Calculated properties

monoclinic C3 V1 W2 (space group Cm, no. 8) / optB86b-vdW (remark: doubtful: it includes the strain energy of another functional's geometry) / energy of formation: -0.21 eV/atom
trigonal Al9 Ir1 Mo2 (space group P312, no. 149) / PET-MAD-S 1.6 (machine-learned potential) / energy of formation: -0.31 eV/atom
monoclinic K3 O4 Pd2 Rb1 (space group Cm, no. 8) / HSE (remark: doubtful: it includes the strain energy of another functional's geometry) / energy of mixing from Rb2PdO2 and K2PdO2 in the Immm structure: 4.157 meV/atom
monoclinic K2 Li2 Se4 Zr1 (space group C2/m, no. 12) / PET-OMat-S (machine-learned potential) / energy of formation: -1.33 eV/atom
monoclinic Pt1 S3 Se1 W1 (space group Cm, no. 8) / rVV10 (remark: without LO-TO splitting) / top optical phonon: 379 cm-1
rhombohedral La1 Pd2 Si1 (space group R-3m, no. 166) / HSE / density of states within about 0.2 eV of the Fermi level: 0.398 states/eV per atom / mean Fermi velocity: 7.072 10⁵ m/s / shear modulus (Hill average): 23.53 GPa / Young's modulus (Hill average): 65.59 GPa / elastic constant C11: 158.9 GPa / elastic constant C12: 85.19 GPa
CaAuAs (space group P-6m2) / r²SCAN / lowest optical phonon at the zone centre (negative if imaginary): 29.04 cm⁻¹
cubic Cd2 La1 Mg1 (space group Fm-3m, no. 225) / MACE-MPA-0 (machine-learned potential) / volume: 25.8 Å³/atom